Computed values

Q: What does optB86b-vdW on r2SCAN geometries give for dissolved Sc in NbN (space group P-6m2) (rich limits set by the pure elements or spontaneous vacancies, ignoring other compounds) (remark: the same calculation in r2SCAN missed its lab check)?
A: The equilibrium activation energy Q for diffusion via Nb vacancies in the Nb-rich limit, measured from its lowest-energy site is 6.32 eV and the Q (V_Nb mechanism, equilibrium, N-rich, from the most stable site) is 3.65 eV.